First-principles data

## amorphous form of InGaZnO4, O atom (neighbours Zn at 1.87 Å (which has 4 O), Zn at 1.87 Å (3 O), In at 2.05 Å (5 O); 2.54 Å from the defect) at an O vacancy (charge +2; the missing O was bonded to 1 In, 1 Ga and 1 Zn; nearest metals In at 2.1 Å, Zn at 2.2 Å, Ga at 2.4 Å, Zn at 2.9 Å and Zn at 3.0 Å)
LAK on r²SCAN geometries results
remark: such values missed their lab check; a learned potential made the glass
quadrupole coupling C_Q of ¹⁷O: 4.90 MHz
field-gradient asymmetry η: 0.25